DFT results

Calculations on Ba15SrBi8Al8O48 in R3m, no. 160 with r2SCAN meta-GGA yield a density of 7.21 g/cm³, an energy above competing phases of 122 meV/atom and a cohesive energy of 5.06 eV/atom.